Calculated properties

PBE+D3(BJ) run on SbVSe4 (P-6m2, #187), ε_biax = +3% in the (11-20) plane, all other strains zero finished: magnetic moment per atom = 0.2 μB per atom
GGA-PBE run on CuZn2I6, sheet, on the lattice of CuNi2I6 (remark: doubtful) finished: magnetic moment per atom = 0.1 μB per atom
PBE+U run on K2Ti6V2O17 (C2/m, #12) finished: magnetic moment per atom = 0.1 μB per atom
GGA-PBE run on Cr3Fe2Si3 (Ibam) finished: magnetic moment per atom = 0.0 μB per atom
GGA-PBEsol run on Cs2NiO2 (I4/mmm, #139), -2.4% isotropic strain within the (001) plane finished: magnetic moment per atom = 0.4 μB per atom
GGA-PBE run on ordered MnS0.5Te0.5 (Pm, #6), uniaxial strain ε = +1.5% along [100] finished: magnetic moment per atom = 0.0 μB per atom
SCAN run on VN (Fm-3m, #225), at the lattice parameters of NbN finished: magnetic moment per atom = 0.9 μB per atom
vdW-DF-cx run on SnVGe2 (P-4m2, #115), at the lattice parameters of SnSiGe2 finished: magnetic moment per atom = 0.2 μB per atom
WC run on MnCoPdNi (Pmm2, #25), -1% isotropic strain within the (010) plane finished: magnetic moment per atom = 1.5 μB per atom
LDA run on ScFeGe (P-62m), +1% biaxial strain in the (10-10) plane finished: magnetic moment per atom = 0.5 μB per atom
LDA run on Fe3Ni5 (Pmm2, #25), +1% isotropic strain within the (001) plane finished: magnetic moment per atom = 1.4 μB per atom
GGA-PBEsol run on Fe9CoPtPd (Pm, #6), uniaxial strain ε = -0.8% along [001] finished: magnetic moment per atom = 2.2 μB per atom